r2SCAN meta-GGA gives W3Mo2 [Fmmm] a volume of 15.9 Å³ per atom.

MACE-MPA-0 (machine-learned potential) gives LiBa$_2$CuO$_4$ [P4/mmm, tetragonal] (on the lattice of LiSr2CuO4) an elastic constant C44 of 73.48 GPa, a Poisson's ratio (Hill average) of 0.304, a longitudinal speed of sound in a polycrystal of 5.927 km/s, a transverse speed of sound in a polycrystal of 3.146 km/s and an elastic Debye temperature of 437.7 K.

MACE-MPA-0 (machine-learned potential) gives Nb8Fe [I4/mmm] (remark: without LO-TO splitting) a highest zone-center phonon frequency of 221 cm⁻¹.

DFT (PBEsol) predicts that intermetallic CrRhPd6 [No. 123] ((110) in-plane biaxial strain of -2%) (remark: doubtful) has a density of states within about 0.4 eV of the Fermi level of 1.438 states/eV per atom, a largest spin moment on one atom of 2.699 μB, an energy relative to the unstrained cell of 8.134 meV/atom and a mean in-plane stress, positive in tension of -4.814 GPa.

DFT (PBEsol) predicts that FePt$_2$Rh [I$\bar{4}$m2, tetragonal] has an orbital moment of the most magnetic element of 0.056 μB.

AM05 gives C$_{16}$H$_2$Br$_2$F$_{10}$N$_4$ [P$\bar{1}$, triclinic] (at 6 GPa) (remark: doubtful) a mean electron effective mass of 3.57 electron masses.

MS-B86bl gives LaMnAl$_6$ [P4/mmm, tetragonal] (no spin) a density of states within about 0.4 eV of the Fermi level of 0.749 states/eV per atom.

DFT (PBEsol) predicts that RuIrAg$_3$Al$_5$ [Cm, monoclinic] has a density of states within about 0.2 eV of the Fermi level of 0.344 states/eV per atom.

HSE06 hybrid DFT gives MgIn$_2$Se$_2$Te$_2$ [C2, monoclinic] (-2.4% biaxial strain in the (001) plane) a volume of 31.7 Å³ per atom.

SevenNet-0 (machine-learned potential) gives Mn$_2$Rh$_3$Ge [P$\bar{3}$m1, trigonal] a lowest optical phonon at the zone centre (negative if imaginary) of 77.70 cm⁻¹.

DFT-LDA gives ordered Mg$_{0.5}$Zn$_{0.5}$Se [P$\bar{6}$m2, hexagonal] (+1% uniaxial strain along [0001]) an energy relative to the unstrained cell of 0.550 meV/atom and a uniaxial stress, positive in tension of 0.801 GPa.

DFT (PBEsol) predicts that ScMnAu$_2$ [P4/mmm, tetragonal] (remark: not the ground state) has a net magnetic moment of 0.91 μB per atom.